Calculated properties

1. CaBe2Ge2-type Pd₂SrSb₂: r²SCAN ratio of absorption cross-section to particle volume for a small sphere suspended in water at wavelengths of 400 to 700 nm 30 μm²/μm³, ratio of absorption cross-section to particle volume for a small sphere suspended in water at wavelengths of 700 to 1350 nm 5.9 μm²/μm³
2. InLa₂SbO₇ (space group No. 74): r²SCAN average partial charge on lanthanum by Bader partitioning 2.17 e, average partial charge on indium by Bader partitioning 1.99 e, average partial charge on antimony by Bader partitioning 3.04 e, average partial charge on oxygen by Bader partitioning -1.34 e
3. iron(III) vanadate-II: r²SCAN+U electron effective mass along a 2.0 m₀, m_e*[010] 3.4 m₀, effective mass of electrons along the crystallographic c axis 5.2 m₀
4. Zn₂TaTi (space group No. 123): r²SCAN ⟨V_Bader⟩(Ti) 12.1 Å^3, ⟨V_Bader⟩(Ta) 16.6 Å^3, ⟨V_Bader⟩(Zn) 16.7 Å^3